Calculated properties

Calculations on the Mn-O pair (Mn on Rh's site and interstitial O) in Rh [Fm-3m] (108-site supercell, 3.18 Å apart, sharing 2 host neighbours, O beside 4 Rh) with DFT-r2SCAN yield a shortest O-Rh interatomic distance of 1.91 angstrom.